compound & system & theory & remark & result \\
\hline
Pca2_1 Hf$_{0.5}$Zr$_{0.5}$O$_2$ (101) slab in vacuum (8 cation layers) & polar axis c, Hf and Zr in alternate planes, with 1 × (O replaced by N on the positive face and O replaced by F on the negative face) per 37 Å² cell & r2SCAN+rVV10 & not checked against measurements & mean bond length in cation layer 7 (counted from the polarization's positive face) 2.136 Å; mean bond length in cation layer 8 (counted from the polarization's positive face) 2.055 Å \\
m-HfO$_2$ ($\bar{1}$01) slab in vacuum (P21/c, 8 cation layers) & H$_2$O adsorbed on both faces, 5 per 35 Å² on each & r2SCAN+rVV10 & not checked against measurements; some molecules are loosely bound and turn easily; sensitive to the arrangement of H & mean bond length in cation layer 7 (counted from the face with the higher vacuum level) 2.127 Å; mean bond length in cation layer 8 (counted from the face with the higher vacuum level) 2.130 Å \\
free-standing (112) slab of tetragonal (P42/nmc) ZrO$_2$ with 8 cation layers & indexed with a = 3.6 Å, b = 3.6 Å, c = 5.2 Å, (1×2) surface cell, unpassivated & r2SCAN+rVV10 & not checked against measurements; it may have no barrier to the lower form; only metastable & mean bond length in cation layer 7 (counted from the face with the higher vacuum level) 2.132 Å; mean bond length in cation layer 8 (counted from the face with the higher vacuum level) 2.094 Å \\